DFT results

Crystal, Space group, Case, Method, Remark, Result
the product complex of the gas-phase ligand exchange Mo(CH2CHCH2)Cp(CO)2 + Si2H6 → MoHCp(CO)2 + CH2CHCH2SiH2SiH3, -, singlet, PBE0-D3(BJ)//ωB97X-D3(BJ), not checked against measurements, enthalpy at 298 K relative to the separated reactants -10.3 kJ/mol
a-SiO2 (4.1 OH/nm²), -, "surface O atom (bonded to Si, and to In of the adsorbate; 0.4 Å below the adsorbate-free surface's top heavy atom; one of 2 alike) beside the adsorbed product of the step O-H* + O-InMe2* → (O)2InMe* + CH4 (earlier: InMe3 binds at O-H and loses Me as CH4), adsorbed at an areal density of 0.69/nm²", r2SCAN on r2SCAN+rVV10 geometries, "one small patch, and a learned potential made the glass; the surface is metastable, as it has a lower form; the product may have lower forms", "Bader charge of O (ground state) -1.46 e; Bader charge of O (with the core hole, counting its charge) -0.83 e; range of the initial-state O 1s shifts over the like atoms (highest less lowest) 0.15 eV"
decomposition of the WO adsorbate to W and O adatoms on silicon-terminated tetragonal WSi2(112), -, -, r2SCAN+rVV10//rev-vdW-DF2, the same calculation in rev-vdW-DF2 missed its lab check; the saddle has no imaginary mode on a rigid slab; a much lower path may exist, activation barrier from the adsorbed reactant 1.69 eV
gas-phase reaction SiCl(CH3)3 + cyclo[NHSiH2NHSiH2] → Si(CH3)3(cyclo[NSiH2NHSiH2]) + HCl, -, second reactant: a molecular model of a silazane ring of two Si; surface modeled: silicon nitride, PBE0-D3(BJ)//ωB97X-D3(BJ), not checked against measurements; a structure keeps a stray imaginary mode, "activation enthalpy at 298 K (from separated reactants, singlet path) 101.7 kJ/mol"
Cu, Fm-3m, "B-C pair (interstitial B and interstitial C), 108-site supercell, 2.87 Å apart, sharing 2 host neighbours, B beside 6 Cu, C beside 6 Cu", DFT (r2SCAN), -, change in the relaxation volume on pairing 0.2 Å³; largest displacement of a host atom 0.27 Å; Bader charge of B -0.24 e; shortest B-Cu distance 1.90 Å; Bader charge of C -0.92 e; shortest C-Cu distance 1.88 Å
(0001)-oriented LaF3 surface, -, "reaction LaCl2* + F* → La vacancy + LaFCl2(g) at a top La atom (originally bonded to 9 F), 1.33 nm² surface cell", r2SCAN+rVV10, not checked against measurements, desorption energy of the etch product 6.64 eV
amorphous InGaZnO4 of low density (5.24 g/cm³), -, "O atom (bonded to 2 Ga and 1 Zn; 3.94 Å from the defect) at an O vacancy (charge +2; the missing O was bonded to 2 Ga and 1 Zn; nearest metals Ga at 2.3 Å, Ga at 2.8 Å, Zn at 3.4 Å and In at 4.0 Å)", LAK on r2SCAN geometries, such values missed their lab check; a learned potential made the glass, quadrupole coupling C_Q of ¹⁷O 5.07 MHz
(100)-oriented HfF4 surface, -, "reaction Hf(CH3COO)* + F* + CH3COOH(g) → Hf(CH3COO)2* + HF(g) at a top Hf atom (originally bonded to 6 F), 1.52 nm² surface cell", r2SCAN+rVV10, not checked against measurements, reaction energy of the ligand's uptake -0.53 eV
C2H5 adsorbed on Al/Ir-terminated IrAl(110), -, surface cell area 1.02 nm², optB88-vdW//rev-vdW-DF2, not checked against measurements, "mean formation energy per adsorbate (6.8 per nm², against CH4(g) and H2(g)) 1.24 eV; mean formation energy per adsorbate (7.8 per nm², against CH4(g) and H2(g)) 1.40 eV; mean formation energy per adsorbate (8.8 per nm², against CH4(g) and H2(g)) 1.73 eV"
indium arsenide (InAs), F-43m, "coherent (111) twin boundary, ortho-twin", PBEsol on r2SCAN geometries, not checked against measurements, fault energy 15.6 mJ/m²
"NdLuO3 (hexagonal, 4H polytype)", -, relaxed to zero stress, r2SCAN+rVV10, not checked against measurements; the 4H hexagonal cell is probably only metastable; the 4H hexagonal cell is partly reconstructed; the 4H hexagonal cell's phonons weren't tested, energy relative to the perovskite phase 729.5 meV per formula unit
electron-induced loss of a singly charged hydrogen cation from gas-phase Ge(O)H2 leaving neutral Ge(O)H and 2 free electrons, -, -, PBE0-D3(BJ)//ωB97X-D3(BJ), not checked against measurements, thermochemical threshold energy at 0 K 16.41 eV